Q: What does vdW-DF2 give for monoclinic Ga₂SSeTe (space group Cm)?
A: The softest optical mode frequency at q = 0 (negative if unstable) is 48.28 cm-1.